Crystal	Symmetry	System	Theory	Remark	Result
(010) MgCd₅Te₆ surface	Cm	6.9 Å slab	BLYP	-	E_vac − E_CBM 3.36 eV
FrLi₂AgS₂	C2/m	-	PBEsol	-	bulk modulus 10 GPa
(100) LaPtPdAl₂ surface	P4/nmm	6.5 Å slab	HSE06	-	vacuum work function 3.74 eV
monoclinic aluminum niobate	C2/m	-	PBEsol	-	average volume per atom 11.8 Å3/atom
ordered Ir₂Te₁.₂₅S₁.₇₅	P1	-	PET-OMAD-S+D3(BJ) (machine-learned potential)	-	average volume per atom 18.0 Å3/atom
double perovskite strontium aluminum niobate	-	Ge at the Al position, on 1 of 4 sublattice sites	PBEsol	-	substitution energy E_sub 5.12 eV
(100) Sr₂PbGe₂ surface	Cmmm	4.0 Å slab	HSE06	doubtful: it includes the strain energy of another functional's geometry	E_surf 0.77 J/m²
(100) TaMoO₄ surface	Cmmm	3.5 Å slab	PBEsol	-	calculated bandgap 0.00 eV
FeCo₄Pt₆Cu	Pmm2	-	r²SCAN+rVV10	-	net magnetic moment μ 1.14 Bohr magnetons per atom
ordered Mg₀.₅Zn₀.₅Pt₃	Fm3̄m	-	OFR2	-	calculated bandgap 0.00 eV
ruthenium trioxide (RuO₃)	P6₃22	(112̄0) face, 11.8 Å slab	TM	-	DOS near EF (about ±0.2 eV) 0.468 states/eV per atom
TiPt₄S₃Se₇	P3m1	As at the S position (site 1 of 3), on 1 of 9 sublattice sites	HSE06+D3(BJ)	-	DOS near EF (about ±0.4 eV) 0.128 states/eV per atom